DFT results

formula; symmetry; theory; remark; result
Ti3S2Te4; P3m1; rVV10; -; "density 5.231 g/cm3; mean nearest-neighbour (NN) spacing 2.641 Å; lattice constant a 3.682 Å; lattice parameter c 19.42 Å; average distance from the Ti site to its first coordination shell 2.609 Å"
triclinic AsAu2S4Sb; P1; PBEsol; doubtful; "average ε∞ 10.60; polarization-averaged long-wavelength refractive index 3.256"